| compound | symmetry | case | method | computed electronic band gap [eV] |
|---|---|---|---|---|
| SiZr2GeO8 | Pmm2 | at 0.5 GPa | DFT (LDA) | 1.56 |
| Bi₂La₂PdPt | No. 160 | - | DFT-PBE | 0.00 |